Computed values

| Formula | Symmetry | Case | Functional | Remark | Result |
|---|---|---|---|---|---|
| Ni5Pd | No. 189 | (10-10) slab, 7.5 Å slab | LDA | - | average DOS within approximately ±0.2 eV of the Fermi level 1.787 states/eV per atom; spin polarisation of the electronic states near the Fermi level -82.64 %; largest on-site spin moment 0.828 μ_B |
| GaCo6Fe5 | No. 71 | (001) slab, 17.9 Å slab | optB86b-vdW | - | average DOS within approximately ±0.2 eV of the Fermi level 0.699 states/eV per atom; spin polarisation of the electronic states near the Fermi level -50.33 %; largest on-site spin moment 2.816 μ_B |
| cubic BiAuCa | - | (110) slab, 19.4 Å slab | GGA-PBEsol | - | average DOS within approximately ±0.2 eV of the Fermi level 0.181 states/eV per atom |
| CaPdCd | Pnma | (100) surface, 10.8 Å film | LDA | - | average DOS within approximately ±0.2 eV of the Fermi level 0.488 states/eV per atom |
| BaCa2Mg2In2 | R-3m | (11-20) surface, 5.1 Å film | AM05 | - | average DOS within approximately ±0.2 eV of the Fermi level 1.030 states/eV per atom |
| PdCaAs2 | No. 63 | - | HSE | - | average DOS within approximately ±0.2 eV of the Fermi level 0.285 states/eV per atom |
| Mn5Ir | P-62m | (10-10) surface, 3.8 Å film | r²SCAN | doubtful | average DOS within approximately ±0.2 eV of the Fermi level 0.612 states/eV per atom; spin polarisation of the electronic states near the Fermi level 13.87 %; largest on-site spin moment 3.599 μ_B |
| ZnBa4O | No. 63 | (001) slab, 10.7 Å slab | MS-PBEl | - | average DOS within approximately ±0.2 eV of the Fermi level 1.002 states/eV per atom |
| BaPd2Ga | P63/mmc | - | GGA-PBEsol | - | average DOS within approximately ±0.2 eV of the Fermi level 0.485 states/eV per atom; Hill-averaged shear modulus GH 20.76 GPa; aggregate Young's modulus Y (VRH) 55.82 GPa; C11 112.5 GPa; C12 59.17 GPa; C13 32.33 GPa |
| IrBa2O3 | No. 71 | (010) slab, 8.0 Å slab | HSE03 | - | average DOS within approximately ±0.2 eV of the Fermi level 0.374 states/eV per atom |
| NiNbSi2 | No. 129 | (100) slab, 7.1 Å slab | TM | - | average DOS within approximately ±0.2 eV of the Fermi level 0.770 states/eV per atom; largest on-site spin moment 0.002 μ_B |
| Ru2Ni3Al5 | Cmmm | (100) surface, 8.1 Å film | GGA-PBEsol | - | average DOS within approximately ±0.2 eV of the Fermi level 0.679 states/eV per atom |
| Co2Si3 | No. 164 | (0001) slab, 13.9 Å slab | PBEsol+SOC | - | average DOS within approximately ±0.2 eV of the Fermi level 0.418 states/eV per atom; largest on-site spin moment 0.356 μ_B; maximum on-site orbital magnetic moment (absolute value) 0.007 μ_B |
| Ni6Sc2Si | No. 12 | (100) slab, 8.3 Å slab | r²SCAN | - | average DOS within approximately ±0.2 eV of the Fermi level 0.647 states/eV per atom |
| GaFeZr4 | No. 124 | (110) slab, 9.1 Å slab | N12 | - | average DOS within approximately ±0.2 eV of the Fermi level 1.014 states/eV per atom |
| InAuCo | No. 156 | (11-20) slab, 4.4 Å slab | r²SCAN | - | average DOS within approximately ±0.2 eV of the Fermi level 0.510 states/eV per atom; spin polarisation of the electronic states near the Fermi level -10.03 %; largest on-site spin moment 1.985 μ_B |